Simulation summary

r²SCAN ΔSCF on r²SCAN+rVV10 geometries gives an F atom (in F3S; bonded to S; F-S 1.75 Å; one of 2 alike) of reacted SF4 (split into F3S (on Ge) and F (on Si)) on Si0.5Ge0.5(100)-(2×1), with one H on each dimer atom (coverage 0.82 per nm²) (remark: not checked against measurements; one random arrangement of the alloy; other products may be lower) an E_B(F 1s) minus mean E_B of the 4 F bonded to S in gaseous SF₄ of -5.15 eV, an initial-state term of the F 1s core-level binding-energy shift relative to F with an S neighbour in gaseous SF₄, averaged over 4 such atoms of -2.60 eV and a ΔBE_final(F 1s) vs. F bonded to S in gas-phase SF₄, averaged over 4 atoms of this kind of -2.55 eV.

DFT-r2SCAN gives a complex of a missing P atom and Be substituting for In in InP (net charge 0 e) (remark: such values missed their lab check, which had only other elements; one k-point can split like atoms by about 0.3 eV) an average initial-state P 2p core-level shift (CLS, binding-energy scale) from pristine bulk for 2 atoms in the shell 4.4 Å from the defect center, higher in value of the shell's 2 environments of 0.19 eV, an initial-state ΔBE(In 3d) vs. defect-free crystal (single atom at r = 4.9 Å from defect center) of -0.03 eV, a mean initial-state In 3d binding energy shift of 2 atoms at 5.0 Å from the defect centre, relative to the pristine crystal of -0.02 eV, an initial-state ΔBE(In 3d) vs. defect-free crystal (single atom at r = 5.4 Å from defect center) of -0.14 eV and an initial-state ΔBE(P 2p) vs. defect-free crystal (single atom at r = 5.6 Å from defect center) of 0.16 eV.

harmonic transition-state theory on rev-vdW-DF2 predicts that CH(ads) → C(ads) + H(ads) on RuAl(110) with Al/Ru termination (remark: this method missed its lab check on barriers) has a base-10 logarithm of the forward reaction rate constant in s⁻¹ at 200 °C of 4.3, a base-10 logarithm of the forward reaction rate constant in s⁻¹ at 300 °C of 5.9, a base-10 logarithm of the forward reaction rate constant in s⁻¹ at 400 °C of 7.0 and a log10 of the site-normalized backward rate constant in s⁻¹ at unit coverages, 300 °C of 4.8.

DFT-HSE06 gives the oxygen vacancy (V_O) close to the interface of indium-terminated InP(001) with Al₂O₃ (5.8 Å into the amorphous Al2O3 from interface 1, the upper cation-terminated (001) face of InP against Al2O3, at a site bonded to 3 Al) (remark: one site in one model) a total spin magnetization in charge state 0 of 0.00 Bohr magnetons and a shortest Al-Al distance across the vacancy in charge state 0 of 2.57 Å.

RPBE//rev-vdW-DF2 predicts that the reaction RuCp2* → Ru(cyclo[CCHCHCHCH])(Cp)* + H* on Ru(10-15) precovered with 8.9 CO per nm² (A = 1.69 nm²) (remark: an adsorbate's ring lies on the surface, and has nearly left its metal; the reactant is unbound in this method, so this means little) has an activation barrier relative to the adsorbed reactant of 0.99 eV.

HSE06-D3(BJ)//r²SCAN+rVV10 gives the etch step F2(g) → F (on a further Si) + F (on the site's neighbour Ge and the site's own Si), with the surface's Ge-Si (the named bond) parted (the first reaction of F2 near the Si-Ge back bond of (*Ge)(*Si)(*SiF)SiF; Ge in place of one of the site's Si neighbours) on (2×1) Si(100) with one fluorine atom chemisorbed on each atom of the surface dimers (in-plane cell area of 1.18 nm²) (remark: not checked against measurements) a reactant adsorption energy (negative if bound) of 0.01 eV and a relative energy of the product (separated reactants = 0) of -5.53 eV.

DFT-r2SCAN predicts that an O atom (bonded to 3 In; 3.09 Å from the defect) at interstitial H (charge -1; as a hydroxyl; nearest metals Ga at 2.4 Å, Ga at 2.6 Å, Ga at 2.6 Å, In at 2.7 Å and In at 3.4 Å) in In-Ga-O in the amorphous phase (In:Ga at. ratio 1:1) (remark: not checked against measurements; a learned potential made the glass; metals trap two of the electrons, and in HSE06 such forms are almost never as stable as charge +1; without the cell's charged background, about 0.2 eV higher per unit of positive charge; with the core hole its sign may differ) has an O 1s binding energy shift in the initial-state approximation, relative to the O mean in the pristine film of -0.49 eV and an O 1s binding energy shift in the initial-state approximation, relative to the same atom without the defect of -0.09 eV.

r²SCAN+rVV10//rev-vdW-DF2 predicts that the surface reaction SiHCl₃_ad → SiCl₃_ad + H_ad on Si-terminated Mo₃Si(110) in the presence of 8.9 coadsorbed C per nm² (A = 1.35 nm²) (remark: the same calculation in rev-vdW-DF2 missed its lab check on clean surfaces' barriers; the surface itself rearranges; may include a further rebuilding of the surface; it binds differently on the clean surface; the clean surface's value is doubtful) has a coverage-induced shift of the transition-state energy from its clean-surface value, both relative to the gas phase of 0.70 eV.

optB88-vdW//rev-vdW-DF2 gives the reaction cyclo[CCHCHCHCH]* → CHCHCHCHC* on Si/Ti-terminated C54-TiSi2(131) (axes a < b < c) (remark: not checked against measurements) a reaction energy for separately adsorbed reactants and products of 0.48 eV.

r²SCAN+rVV10 predicts that a (0001) slab in vacuum with 6 cation layers cleaved from bulk wurtzite ZnO (space group P6_3mc) (2×2 in-plane cell, positive termination decorated with Cl⁻ and negative termination with H⁺, 1 of each per 36 Å²) (remark: not checked against measurements) has a ⟨d_M–O⟩ for μ_3-O at the negative polar surface of 1.87 Å, an average Bader charge of O bonded to 3 cations at the negative polar face of -1.23 e, a d_avg(OH–cation) for 3-fold coordination at the negative polar surface of 2.03 Å and an average Bader charge of OH coordinated to 3 cations on the negatively polarized surface of -0.64 e.

transition-state theory on ωB97M-V//r²SCAN+rVV10 gives the reaction O-H* + O-La(iPrCp)2* → (O)2La(iPrCp)* + iPrCpH (later ligand exchange; following O-H* + La(iPrCp)3 → O-La(iPrCp)2* + iPrCpH; the grafted La is bonded to one O and two OH of the surface) on hydroxyl-covered (0001) face of hexagonal La₂O₃ with an areal density of 10.0 OH nm⁻² (surface supercell of 1.20 nm²) (remark: r2SCAN+rVV10 missed its lab check on barriers; the products lie above the transition state) a log₁₀ of the first-order rate constant for barrier crossing at 100 °C, in s⁻¹ of -1.0, a log₁₀ of the first-order rate constant for barrier crossing at 200 °C, in s⁻¹ of 1.9, a log₁₀ of the first-order rate constant for barrier crossing at 300 °C, in s⁻¹ of 3.7 and a log₁₀ of the first-order rate constant for barrier crossing at 400 °C, in s⁻¹ of 5.1.

DFT-r2SCAN predicts that interstitial P in HfO2 [Pca21] (remark: the guest may have taken a host atom's site) has a d_min(P–Hf), q = -3 of 2.39 Å.